Computed values

- RbPtH2Cl8 (P-1): DFT-HSE06 calculated band gap Eg 1.30 eV
- BaBi₂As₂ (R-3m, No. 166): DFT-HSE06 calculated band gap Eg 0.00 eV
- CsPuF₃ (C2/m, No. 12): DFT-HSE06 calculated band gap Eg 0.85 eV
- SrAgP₂O₇ (P2₁/c, No. 14): DFT-HSE06 calculated band gap Eg 2.36 eV
- SrSn₆Bi₂ (C2/m, No. 12): r2SCAN+rVV10 calculated band gap Eg 0.00 eV
- Rb₂NaInP₂ (Ibam, No. 72): DFT-HSE06 calculated band gap Eg 1.79 eV
- LaTa₃O₉ (Pnma, No. 62): DFT-HSE06 calculated band gap Eg 4.33 eV [measured: LaTa3O9 (perovskite): band gap = 3.87 eV]
- Y₅SiBi₄ (I4/m, No. 87): r2SCAN+rVV10 calculated band gap Eg 0.00 eV
- CdTe (P42/mnm): r2SCAN+rVV10 calculated band gap Eg 1.31 eV [measured: CdTe (F-43m): band gap = 1.56 eV (0 K)]
- Rb₃Be₂F₈ (R-3m, No. 166): DFT-HSE06 calculated band gap Eg 0.00 eV
- Hg₄CdTeSe₄ (I-4m2, No. 119): DFT-HSE06 calculated band gap Eg 0.00 eV
- Rb₅V₂S₆ (C2/c, No. 15): r2SCAN+rVV10 calculated band gap Eg 0.53 eV
- Ca₄BiSbO (I4mm, No. 107): DFT-HSE06 calculated band gap Eg 1.50 eV
- Ba₂PF (P3m1, No. 156): DFT-HSE06 calculated band gap Eg 1.80 eV
- CaLa₂O₄ (Pnma, No. 62): DFT-HSE06 calculated band gap Eg 4.52 eV
- BaIr₂GeP (I4mm, No. 107): DFT-r2SCAN calculated band gap Eg 0.00 eV